Computed values

ZrRu₂N₃ in I4/mmm, no. 139 by DFT (PBEsol) → volume 10.3 Å³/atom
Mg₂CdZnS₄ in I-42m, no. 121, biaxial ε_∥ = +2.4%, (001) plane by DFT (LDA) → energy relative to the unstrained cell 4.513 meV/atom, mean in-plane stress, positive in tension 1.343 GPa